Crystal	Space group	Case	Method	Remark	Result
Lu2Te3	Fddd	(001) surface, 12.6 Å film	HSE06 hybrid DFT	-	valence band maximum below the vacuum level 5.47 eV
hexagonal Ni₅Si (nickel silicide)	P6̄2m, No. 189	-	SevenNet-0 (machine-learned potential)	-	C44 41.04 GPa; polycrystalline Poisson's ratio ν (Hill average) 0.391; longitudinal wave speed c_L in a polycrystal 5.545 km/s; transverse elastic wave velocity in the polycrystal 2.348 km/s; Debye temperature Θ_D from the average sound velocity 358.3 K
MgAl4O7	C2/c	-	PBEsol+D3	-	calculated largest E_g near the Fermi energy 4.304 eV; calculated energy gap between occupied and unoccupied states 4.304 eV
orthorhombic CN₂NbW₂	Amm2, No. 38	O atom occupying a N lattice site (next to 2 Nb and 4 W), with 25% oxygen	WC	-	density of states N(E) averaged over approximately E_F ± 0.4 eV 0.398 states/eV per atom
V2MoAu	P4/mmm	-	HISS	-	density of states N(E) averaged over approximately E_F ± 0.4 eV 0.802 states/eV per atom
FePd3Cu	Cmcm	(001) surface, 7.7 Å film	r2SCAN meta-GGA	doubtful: it includes the strain energy of another functional's geometry	surface energy per unit area 1.80 J/m2
BaMgBiH	P3m1	neutral Bi vacancy, 32-atom cell	r2SCAN+rVV10	doubtful	total magnetic moment per cell 1 μ_B
monoclinic CsAuCdSe₂ (cesium gold cadmium selenide)	C2/m, No. 12	neutral vacancy on the Se sublattice, supercell size: 30 atoms, reference: pure elements	DFT (PBEsol)	-	formation energy 1.60 eV
trigonal intermetallic BaMgZn₂Ga₂	P3̄m1, No. 164	-	DFT (PBEsol)	-	density of states N(E) averaged over approximately E_F ± 0.2 eV 0.432 states/eV per atom; modulus of rigidity (Hill average) 33.31 GPa; E_VRH 82.42 GPa; C11 111.7 GPa; C12 32.94 GPa; C13 25.92 GPa
orthorhombic ThPt₂Si₂ (thorium platinum silicide)	Fmmm, No. 69	-	r2SCAN+SOC	-	Debye temperature Θ_D from the average sound velocity 250.0 K
intermetallic WIr	-	thin (110)-oriented layer, approx. thickness 8 Å, Pt instead of the outermost Ir	DFT-LDA	-	density of states N(E) averaged over approximately E_F ± 0.2 eV 0.778 states/eV per atom
CoNi3Al3	Imm2	(010) surface, 8.8 Å film	DFT (PBEsol)	-	work function 4.59 eV
rhombohedral La₂PbSnO₆ (lanthanum lead tin oxide)	R3, No. 146	neutral vacancy on the La sublattice (site 2 of 2), supercell size: 40 atoms, reference: pure elements	DFT (PBEsol)	-	formation energy 9.01 eV
Ba2Au4Sn3Sb	C222	-	DFT (PBEsol)	-	density of states N(E) averaged over approximately E_F ± 0.4 eV 0.451 states/eV per atom
cubic intermetallic MnRuCoGa(110)	F4̄3m, No. 216	6.1 Å thick	r2SCAN meta-GGA	-	work function 4.56 eV
orthorhombic intermetallic PdAu₃	Pmm2, No. 25	neutral interstitial O atom, 32-site supercell, μ_Au at the Au-rich limit	HSE06 hybrid DFT	doubtful: it includes the strain energy of another functional's geometry	formation energy 2.20 eV
orthorhombic ordered Hf₂Ir₂CoNiAl₁.₅Ga₀.₅	Fmm2, No. 42	-	DFT (PBEsol)	-	average volume per atom 14.6 Å³ per atom
La2CuIn7	P4mm	Ag substituting for Cu, 1 in 4	SG4	-	density of states N(E) averaged over approximately E_F ± 0.4 eV 0.428 states/eV per atom
orthorhombic Au₂PRbSe₄	I222, No. 23	Sn atom occupying a P lattice site, substitution level 1/4	DFT (PBEsol)	-	calculated largest E_g near the Fermi energy 0.573 eV; calculated energy gap between occupied and unoccupied states 0.000 eV
tetragonal intermetallic Sc₂PdAu	P4/mmm, No. 123	Zr atom occupying a Sc lattice site, substitution level 1/16	DFT (PBEsol)	-	density of states N(E) averaged over approximately E_F ± 0.4 eV 0.819 states/eV per atom
CaGe2	P-3m1	Y substituting for Ca (7-fold site), 1 in 12	HSE06 hybrid DFT	-	energy of substitution 0.18 eV
tetragonal intermetallic AuAg₄Zn₄(110)	I4/mmm, No. 139	18.6 Å thick	DFT (PBEsol)	-	density of states N(E) averaged over approximately E_F ± 0.2 eV 0.297 states/eV per atom
3R-MoS₂	R3m, No. 160	-	PBEsol+DMFT	-	largest lasting magnetic moment of any d shell in the paramagnetic regime 0.055 μ_B; largest instantaneous d-shell moment m_inst 1.726 μ_B
rhombohedral ZrWTi₃C₅ (zirconium tungsten titanium carbide)	R3m, No. 160	neutral W on the Zr site, supercell size: 40 atoms, reference: pure elements	optB86b-vdW	doubtful: it includes the strain energy of another functional's geometry	formation energy 1.31 eV
Pd2Zn3	R-3m	Hg substituting for Zn (next to 6 Pd and 8 Zn), 1 in 21	r2SCAN+SOC	-	energy of substitution 0.89 eV
rhombohedral intermetallic IrRh₂CoAl₄(112̄0)	R3̄m, No. 166	4.2 Å thick	HSE06 hybrid DFT	-	calculated electronic band gap 0.00 eV
rhombohedral intermetallic Pd₂CuSn₄(101̄1)	R3̄m, No. 166	7.4 Å thick	r2SCAN meta-GGA	-	density of states N(E) averaged over approximately E_F ± 0.2 eV 0.375 states/eV per atom
orthorhombic Ba₈I₄SSeTe₂	Immm, No. 71	-	PET-OMAD-S (machine-learned potential)	-	formation energy per atom -1.69 eV atom⁻¹
tetragonal CaLaCo₄P₄ (calcium lanthanum cobalt phosphide)	P4/mmm, No. 123	-	DFT (PBEsol)	-	formation energy per atom -1.02 eV atom⁻¹
tetragonal intermetallic Mg₂Sc₂Co(101)	I4/mmm, No. 139	12.3 Å thick	r2SCAN meta-GGA	-	work function 3.10 eV
tetragonal Ti₄N₃ (titanium nitride)	I4/mmm, No. 139	neutral vacancy on the N sublattice (site 1 of 2), 35 atoms per supercell	r2SCAN meta-GGA	-	density of states N(E) averaged over approximately E_F ± 0.4 eV 0.585 states/eV per atom
cubic intermetallic TaRuFeAl(110)	F4̄3m, No. 216	12.7 Å thick	HISS	doubtful: it includes the strain energy of another functional's geometry	surface energy per unit area 3.62 J/m2